Calculations on the step along [010] on the (100) surface of Co in Fm-3m (unreconstructed, one layer high, from the vicinal (501) surface with terraces 8.7 Å wide, mean over the Co atoms with 8 neighbours within 2.94 Å) with DFT (PBEsol) yield a z − z_bulk (z along the outward normal of the vicinal surface) of -0.05 Å, an average bond length change relative to bulk of -1.1 %, an occupied d-band center relative to the Fermi level of -2.06 eV and an on-site magnetic moment m of 1.80 Bohr magnetons.